Crystal, Case, Functional, Remark, Activation barrier from the separately adsorbed reactants [eV]
reaction Ir(acac)(CO)2* + O* → Ir(CH3C(O)CC(CH3)O)(CO)2* + OH* on Ir(111) precovered with 5.0 O per nm², "1.61 nm² cell, acac: acetylacetonate", RPBE//rev-vdW-DF2, -, 2.44
the reaction Mo(C6H6)2* + O* → Mo(C6H6)* + cyclo[CH(O)CHCHCHCHCH]* on Mo(321), -, r²SCAN+rVV10//rev-vdW-DF2, "the same calculation in rev-vdW-DF2 missed its lab check; a much lower path may exist; only an estimate, as no saddle converged", 2.18